First-principles data

At the HSEsol level, Cd substituting for Ga (site 1 of 2) in BaGa4O7 [Pmn21] (1 in 16) shows a calculated largest eigenvalue gap in the neighborhood of the Fermi level of 2.643 eV, a calculated energy gap between occupied and unoccupied states of 1.662 eV, a total spin moment m_s of the cell of 1 μ_B and a largest single-site spin moment (m_max) of 0.707 μ_B.